Calculated properties

Sr8Cr7O28(SO4) [P1]
functional: r²SCAN
magnetic moment per atom: 0.0 μB/atom

AgCrHfS4 [Imma]
functional: r²SCAN
magnetic moment per atom: 0.0 μB/atom